DFT results

Formula  System  Theory  Remark  Shortest Rh–Rh bond [Å]  Rh-Rh bond length (max) [Å]  Interatomic distance of the Rh-C bond (substrate to adsorbate) [Å]  Interatomic distance of the Rh-Ga bond (substrate to adsorbate) [Å]
adsorbate-free Rh(111)  surface Rh atom (bonded to 9 Rh, and to C and Ga of the adsorbate; 0.2 Å above the adsorbate-free surface's top heavy atom) beside reacted GaEt3 (split into C2H5Ga (on Rh) and 2 × C2H5 (on Rh)), 1.01 nm⁻² coverage  r²SCAN+rVV10  other products may be lower  2.63  2.83  2.11  2.60